First-principles data

CaPd2SiSn [#107] by r2SCAN => atomic volume 19.9 Å3/atom
NiO2, two-dimensional structure, 2L, parallel, top-layer O over bottom-layer Ni by rVV10 => bilayer binding energy 0.378 J m⁻²
Ge3SSeTe [Imm2] by M06-SX => calculated energy gap 0.40 eV
STa2 [#129] by r2SCAN+D3(BJ) => DOS within ~0.4 eV of EF 0.467 states/eV per atom
Mg2Sn2SbPAs2 [P1], 2 + 2 superlattice by r2SCAN => electron effective mass 0.10 m₀
AsPSiZn [#24], 1:1 superlattice by r2SCAN => mh* (harmonic average over directions) 0.261 m₀
AuRhSr4 [#123], 1:1 superlattice by PET-OMat-S (machine-learned potential) => atomic volume 35.3 Å3/atom
GeSi [#4], 2:2 superlattice by TPSS => energy at which optical absorption first reaches 10 per micrometre 1.256 eV, optical reflectivity at a wavelength of 589 nm 62.06 %, refractive index at 589 nm 6.482, k (589 nm) 3.515, refractive index at 193 nm 0.737, k (193 nm) 2.674
Al6FeLa2Ru [#123], 2:2 superlattice by PBEsol => atomic volume 19.7 Å3/atom
Ca4CdPt4Zn [#47], 1:1 superlattice by r2SCAN => DOS within ~0.4 eV of EF 0.370 states/eV per atom
BaNi2Si4SrZn2 [#21] by HSE06 => calculated energy gap 0.00 eV
Co2Hf4NiPd [#25], 1:1 superlattice by PBEsol => DOS within ~0.4 eV of EF 0.724 states/eV per atom